Computed values

According to OFR2, CaInPb (P63/mmc) (at 2 GPa) has a D(E) averaged from about 0.2 eV below to about 0.2 eV above E$_F$ of 0.434 states/eV per atom.
According to r2SCAN, CoFeNi$_3$ (R3m, rhombohedral) (at a pressure of 16 GPa) has a D(E) averaged from about 0.2 eV below to about 0.2 eV above E$_F$ of 0.822 states/eV per atom, a spin polarization ratio near the Fermi energy of -68.27 % and a largest local magnetic moment (spin contribution) of 2.724 μB.
At the HSE06 level, C$_4$Nb$_3$ScY (Cm, monoclinic) ((001) biaxial strain, ε = +1.2%) shows a D(E) averaged from about 0.2 eV below to about 0.2 eV above E$_F$ of 0.263 states/eV per atom, a strain energy of 5.422 meV atom⁻¹ and an avg. in-plane stress (+ = tension) of 5.330 GPa.
According to HSE06, GeRh$_2$SiSr$_2$ (P4mm, tetragonal) ((001) biaxial strain, ε = -3%) has a D(E) averaged from about 0.2 eV below to about 0.2 eV above E$_F$ of 0.396 states/eV per atom.
According to GAM, Nb$_4$Ta (C2/m, monoclinic) (lattice fixed to that of ZrNb$_4$) has a D(E) averaged from about 0.2 eV below to about 0.2 eV above E$_F$ of 1.536 states/eV per atom.
According to mBEEF, Cu$_2$LaLuO$_5$ (Cm, monoclinic) has a D(E) averaged from about 0.2 eV below to about 0.2 eV above E$_F$ of 0.290 states/eV per atom.
According to r2SCAN, GaMgPt (P$\bar{6}$m2, hexagonal) has a D(E) averaged from about 0.2 eV below to about 0.2 eV above E$_F$ of 0.283 states/eV per atom, a Fermi-surface average of v$_F$ of 8.382 10⁵ m/s and an energy per atom referenced to the I4mm structure of -35.60 meV atom⁻¹.
At the HSE06 level, CoGe$_2$Pt$_2$Ti (P$\bar{6}$m2, hexagonal) (at a pressure of 3 GPa) shows a D(E) averaged from about 0.2 eV below to about 0.2 eV above E$_F$ of 0.357 states/eV per atom, a spin polarization ratio near the Fermi energy of 7.21 % and a largest local magnetic moment (spin contribution) of 1.916 μB.
At the LDA level, Ag$_2$CaSn$_2$ (I4/mmm, tetragonal) shows a D(E) averaged from about 0.2 eV below to about 0.2 eV above E$_F$ of 0.356 states/eV per atom.
According to PBEsol, Co$_4$RhTi$_3$ (R$\bar{3}$m, rhombohedral) has a D(E) averaged from about 0.2 eV below to about 0.2 eV above E$_F$ of 0.725 states/eV per atom, a shear modulus (VRH average) of 59.67 GPa, a Young's modulus (Voigt–Reuss–Hill average) of 163.7 GPa, an elastic stiffness coefficient c$_{11}$ of 336.3 GPa, an elastic stiffness coefficient c$_{12}$ of 189.3 GPa and an elastic stiffness coefficient c$_{13}$ of 136.0 GPa.
At the BEEF-vdW level, Ti3NiS6 (R-3) (+0.8% biaxial strain in the (0001) plane) shows a D(E) averaged from about 0.2 eV below to about 0.2 eV above E$_F$ of 0.398 states/eV per atom, a strain energy of 0.963 meV atom⁻¹ and an avg. in-plane stress (+ = tension) of 1.300 GPa.
According to HSE12s, ruthenium monoboride (P$\bar{6}$m2, hexagonal) (at a pressure of 4.5 GPa) has a D(E) averaged from about 0.2 eV below to about 0.2 eV above E$_F$ of 0.194 states/eV per atom and a Fermi-surface average of v$_F$ of 9.366 10⁵ m/s.
At the PBEsol level, D022 NbPd$_3$ (I4/mmm, tetragonal) ((110) biaxial strain, ε = +1.5%) shows a D(E) averaged from about 0.2 eV below to about 0.2 eV above E$_F$ of 0.477 states/eV per atom, a Fermi-surface average of v$_F$ of 4.503 10⁵ m/s, a strain energy of 8.057 meV atom⁻¹ and an avg. in-plane stress (+ = tension) of 5.925 GPa.
At the MS-PBEl level, Cu$_3$Mo$_2$ (P4/nmm, tetragonal) shows a D(E) averaged from about 0.2 eV below to about 0.2 eV above E$_F$ of 0.630 states/eV per atom.
At the SCAN level, AgAl$_4$IrNi$_2$ (I4mm, tetragonal) shows a D(E) averaged from about 0.2 eV below to about 0.2 eV above E$_F$ of 0.408 states/eV per atom.
According to HSE06, Ca$_6$Cd$_2$N (Fm$\bar{3}$m, cubic) ((111) biaxial strain, ε = +0.5%) has a D(E) averaged from about 0.2 eV below to about 0.2 eV above E$_F$ of 0.577 states/eV per atom, a strain energy of 0.319 meV atom⁻¹ and an avg. in-plane stress (+ = tension) of 0.351 GPa.